First-principles data

4H-SiC [P6_3mc, #186], Mn_Si center, -2 charge state with 5 unpaired electrons, at the Si k site of the 4H polytype | HSE06 (partly with r2SCAN force constants) + T-matrix (remark: not checked against measurements; the defect's scattering is probably a little low; a weak resonance can come from the cell's size; leaves out scattering by the defect's spin or reorientation) | resonance frequency for phonon scattering 5.6 THz